First-principles data

Crystal, Symmetry, Case, Functional, Remark, Result
non-crystalline In–Ga–Zn oxide with [In]:[Ga]:[Zn] = 1:3:2, -, "O atom (bonded to 2 Ga and 2 Zn at 1.84 to 2.16 Å), defect-free, quenched sample 4", LAK on r²SCAN geometries, "such values missed their lab check; a learned potential made the glass; the sign means little, as η is near 1", ¹⁷O quadrupolar coupling constant C_Q -2.72 MHz
HF-mediated Si–Ge bond scission in the SiGe model cluster SiH₂F-GeH₃ in water, -, "3 further explicit waters, etchant at 1 mol/L, associative path", DLPNO-CCSD(T)/CBS//B3LYP-D4 plus ωB97M-V/SMD solvation, this method missed its lab check; ωB97M-V's barriers for Ge and SiGe are far above those from measured etch rates, "free energy of activation ΔG_act (25 °C, max. rise from reactants or any prior minimum) 78.1 kJ mol⁻¹; log10 of the per-bond transition state theory rate in s⁻¹ at 25 °C in 1 M etchant -0.9"
"gallium zinc oxide (amorphous, 1 Ga per 2 Zn)", -, "Ga atom (bonded to 4 O; 3.00 Å from the defect) at an O vacancy holding one H (charge +1; as H on metal; the missing O was bonded to 4 Zn; nearest metals Zn at 1.8 Å, Zn at 2.0 Å, Zn at 2.5 Å, Zn at 3.0 Å and Ga at 3.0 Å)", LAK on r²SCAN geometries, such values missed their lab check; a learned potential made the glass, ⁷¹Ga NMR quadrupolar coupling parameter C_Q -14.4 MHz
orthorhombic Pca2_1 HfO₂ with Al and Gd on 3.12% and 3.12% of the cation sites and compensating V_O on 1.56% of the O sites, -, "stress-free, one quasi-random Hf30AlGdO63 cell", r²SCAN+rVV10, -, "mean static relative permittivity at constant strain 21.1; long-axis (a) static dielectric constant, strain-clamped 18.3; constant-strain static dielectric constant, b-axis component 22.7; low-frequency dielectric constant along [001], the polar axis, at constant strain 22.3"
gaseous LaOCl, -, name: chlorooxolanthanum, ωB97X-D3(BJ), -, q_Hirshfeld(La) 1.00 e; q_Hirshfeld(O) -0.61 e; q_Hirshfeld(Cl) -0.39 e
"hydroxylated (1̄11) surface of monoclinic ZrO₂, with 4.5 bridging OH groups per nm²", -, "reaction C6H6N* + H* → aniline at a full inhibitor layer of aniline (bound by aniline + OH* → C6H6N* + H2O; 2.3 per nm²), 1.33 nm² cell", transition-state theory on optB88-vdW//r²SCAN+rVV10, r2SCAN+rVV10 missed its lab check on layers' densities and losses, "base-10 logarithm of the per-site net rate in s⁻¹ at 150 °C, assuming no competing reactions -1.7; base-10 logarithm of the per-site net rate in s⁻¹ at 250 °C, assuming no competing reactions 2.1; base-10 logarithm of the per-site net rate in s⁻¹ at 350 °C, assuming no competing reactions 4.6; base-10 logarithm of the per-site net rate in s⁻¹ at 450 °C, assuming no competing reactions 6.4"
otherwise H-passivated Si(001)-2×1 surface with non-rebonded SB steps, -, "reaction SiH3Cl(g) → SiH3* + Cl* (dissociative adsorption) at two neighbouring atoms of a step's edge (bare Si and bare Si), 4.73 nm² cell", r²SCAN+rVV10, -, TS distance between the two Si atoms that become bonded 3.13 Å; d(Cl–Si) at the TS (bond formed) 2.28 Å; TS bond length of the Si–Cl bond that is cleaved 2.26 Å; lower bound on the imaginary mode frequency at the first-order saddle point 191 1/cm
amorphous Al2O3 with 7.2 OH per nm², -, "reaction [C6H6N]* + Mo(C6H6)2 → [C6H6N]Mo(C6H6)* + C6H6 at a full inhibitor layer of aniline (bound by aniline + OH* → C6H6N* + H2O; 4.5 per nm²), 1.11 nm² cell, gas at 10 Pa", transition-state theory on HSE06-D3(BJ)//r²SCAN+rVV10, "not checked against measurements; a higher saddle may lie on the way; a structure isn't fully relaxed; from a constrained structure, not a true saddle; one patch of a glass that a learned potential made; the slab has a lower form; with estimated vibrations", "base-10 logarithm of the per-site net rate in s⁻¹ at 150 °C, assuming no competing reactions -59.3; base-10 logarithm of the per-site net rate in s⁻¹ at 250 °C, assuming no competing reactions -47.8; base-10 logarithm of the per-site net rate in s⁻¹ at 350 °C, assuming no competing reactions -39.9"
a-SiCN:H with 21 at.% H (modeled as Si₄₆N₃₂C₂₆H₂₈), -, "one He atom, at one cell's bottleneck, in a ring of 9 Si, 5 C and 4 N atoms, centred 1.21 Å from the nearest atom of the undisturbed glass, closest contact He to H 1.74 Å", r²SCAN+rVV10, the glass is a bond-switching model; bonds of the glass change, distance covered in the barrier-crossing hop 7.5 Å; Δr_max of the glass atoms (initial to final state of the jump) 0.1 Å; energy barrier for that single jump from its higher-energy side at coarser settings 1.07 eV; Em of that single hop from its lower-energy site (coarser settings) 1.17 eV
"HfO₂:(Lu,Ta) in the polar Pca2₁ phase, on 6.25% and 6.25% of cation sites respectively", -, "stress-free, one quasi-random Hf28Lu2Ta2O64 cell", r²SCAN+rVV10, -, mean BEC of Lu 3.90 e; mean BEC of Hf 5.22 e; mean BEC of Ta 6.19 e; mean BEC of O -2.60 e
CoSi₂, Fm3̄m, zirconium interstitial defect (Zrᵢ), RPBE, not checked against measurements, "defect formation energy relative to the lowest-energy Zr site at the Co-rich limit where a native defect becomes spontaneous 0.23 eV; defect formation energy relative to the lowest-energy Zr site at the Si-rich limit where a native defect becomes spontaneous 0.00 eV; formation energy above that of the most favorable Zr site, for chemical potentials at the middle of their allowed range 0.00 eV"
amorphous SiO2 with 4.1 OH per nm², -, "band of the O-H stretch of hydrogen-bonded OH bonded to Si (the lower in wavenumber of 2 such; one mode per cell) at the reacting site before the step O-H* + O-SiH3* → (O)2SiH2* + H2 (earlier: SiH3(NiPr2) binds at O-H and loses NiPr2 as HNiPr2), 1.5 nm² cell", r²SCAN+rVV10, "such values missed their lab check in r2SCAN+rVV10; one small patch, and a learned potential made the glass; rough for a hydrogen-bonded group", band position with Morse anharmonic correction 3219 1/cm
rock salt MgO, -, lead substitutional on magnesium (Pb_Mg), r²SCAN with HSE06 band edges, "spin-orbit coupling matters here, and is left out; the host's gap may be too narrow", (+1/0) defect level above the top of the valence band 3.15 eV; (+1/0) defect level below the bottom of the conduction band 3.39 eV
H interstitial in 1:1:4 (In:Ga:Zn) amorphous In-Ga-Zn oxide, -, -, HSE06, a learned potential made the glass; not checked against measurements; only 11 of 24 sites gave a value; in r2SCAN it would probably ionise first at some sites; a larger cell would probably lower r2SCAN's barrier at most sites, "standard deviation among sites of the lowest single-hop barrier for hydrogen hopping from a metal to a hydroxyl, charge state -1 0.23 eV"
FeSi-type PtAl, -, -, TASK, not checked against measurements, Fermi surface area (both spin channels included) 7.79 Å⁻²; vF (Fermi-surface average) 6.97 ×10⁵ m/s; N(EF) 0.115 states/(eV atom)
wurtzite GaN, P6₃mc, "antisite nitrogen on the gallium sublattice (N_Ga), charge -1, spin 1/2, about Cs symmetry, nucleus: Ga with 4 N at 1.91 to 1.98 Å, 3.0 Å from the atom with the most spin, mean of 2 alike", HSE06, -, CQ(⁶⁹Ga) 15.3 MHz; ηQ 0.70; atomic spin population (Voronoi partitioning) 0.011 electrons; net s-electron spin within the atom's projector augmented-wave sphere 0.003 electrons; atomic p spin population ρp (PAW sphere) 0.006 electrons; atomic d spin population ρd (PAW sphere) 0.002 electrons
C-type Sc₂O₃, -, "nitrogen-hydrogen pair (N_O–Hᵢ), charge 0, C1 symmetry", HSE06 at r²SCAN's lattice, -, "d(H–N) at the defect 1.025 Å; H···A distance (A = nearest acceptor faced by the defect H, here O) 1.927 Å"
InGaZnO₄ in a low-density amorphous state at 5.24 g/cm³, -, "O atom (bonded to 1 In and 3 Zn at 1.92 to 2.07 Å), defect-free, quenched sample 3", LAK on r²SCAN geometries, such values missed their lab check; a learned potential made the glass, ¹⁷O quadrupolar coupling constant C_Q 1.43 MHz
SiClF₂ adsorbed on Si-terminated t-WSi₂(112), -, -, RPBE//rev-vdW-DF2, the same calculation in rev-vdW-DF2 missed its lab check, "E_f (vs. HF(g), SiH₄(g), HCl(g), H₂(g)) -3.51 eV"
tetragonal BaTiO3, P4mm, Sn on Ba's site, r²SCAN, the perfect host is probably unstable at 0 K, Bader charge on Sn for defect charge state q = +2 2.42 e; Bader charge on Sn for defect charge state q = +1 1.91 e; Bader charge on Sn for defect charge state q = 0 1.45 e
MoSi₂, I4/mmm, "nickel substitutional on molybdenum (Ni_Mo), rich limits set by the pure elements or spontaneous vacancies, ignoring other compounds", r²SCAN, not checked against measurements; may not be converged with the cell's size, "Ni impurity formation energy in the Mo-rich limit, referenced to bulk Ni 2.38 eV; Ni impurity formation energy in the Si-rich limit, referenced to bulk Ni 0.97 eV"
a shorted capacitor of tetragonal (P4mm) PbZr0.5Ti0.5O3 (001) between VO2-ended SrVO3(001) electrodes, -, "17 cation planes thick, ending in PbO, ordered alloy, cubic perovskite SrVO3 strained to fit the film, abrupt single-domain model", RPBE on r²SCAN+rVV10 geometries, "not checked against measurements; sensitive to spin; a band edge is near the Fermi level in r2SCAN+rVV10, so carriers may spill into the film", electric field in the film perpendicular to the interfaces (positive in the polarisation direction) -3.3 MV/cm
"a single Ir adatom on Ir(110)-(1×2), with missing rows", -, -, r²SCAN+rVV10, this method missed its lab check on barriers, "ΔE_hop, easy direction 1.306 eV; hopping barrier in the direction with the second-lowest diffusion barrier 1.510 eV"
H substituting for one Al atom at a depth of 4.2 Å in Al/Ni-terminated NiAl(110), -, "H sits at the side of the vacancy, whose formation is included", r²SCAN+rVV10 on rescaled rev-vdW-DF2 geometries, the same calculation in rev-vdW-DF2 missed its lab check on pure metals, "substitution energy (H taken from gaseous ½ H2, Al returned to solid Al) 2.80 eV"